DFT results

tetragonal polymorph of HfO$_2$ (P42/nmc) with 6.25% of its cation sites taken by La and 6.25% by V, stress-free, one quasi-random Hf28La2V2O64 cell / r2SCAN+rVV10 (remark: the tetragonal cell is distorted, and is tetragonal only on average) / effective CN of La: 7.7 / mean La bond length: 2.417 Å / effective CN of Hf: 6.5 / mean Hf bond length: 2.132 Å / effective CN of V: 4.0 / mean V bond length: 1.742 Å
polar o-Hf$_{0.5}$Zr$_{0.5}$O$_2$ co-doped with cation-site La (3.12%) and anion-site H (1.56%), stress-free, one quasi-random Zr16Hf15LaO63H cell / r2SCAN+rVV10 / effective CN of La: 7.0 / mean La bond length: 2.361 Å / effective CN of Hf: 6.8 / mean Hf bond length: 2.133 Å / effective CN of Zr: 6.7 / mean Zr bond length: 2.144 Å
baddeleyite-type HfO$_2$ (P21/c) containing compensating V_O on 3.12% of the O sublattice and 12.5% La (cation basis) that fills in turn neighboring cation planes whose normal is the polar phase's b axis, stress-free, Hf28La4O62 cell / r2SCAN+rVV10 / effective CN of La: 6.2 / mean La bond length: 2.383 Å / effective CN of Hf: 6.5 / mean Hf bond length: 2.122 Å / effective CN of O: 3.3 / mean O bond length: 2.137 Å
La:HfO$_2$ in the antipolar Pbca phase, 6.25 cation% La, with compensating V_O on 1.56% of O sites, clamped to the polar phase's (001) plane at +3% biaxial strain, in its own lowest orientation, one quasi-random Hf30La2O63 cell / r2SCAN+rVV10 / effective CN of La: 6.5 / mean La bond length: 2.412 Å / effective CN of Hf: 6.6 / mean Hf bond length: 2.149 Å / effective CN of O: 3.3 / mean O bond length: 2.153 Å